Task: estimate the DFT-PBEsol result for tetragonal NaO₃Ta.
Answer: energy relative to the Fd-3m structure -93.15 meV/atom

Task: estimate the DFT-r2SCAN result for rutile-type O₂Si (remark: doubtful).
Answer: energy relative to the Fd-3m structure 119.2 meV/atom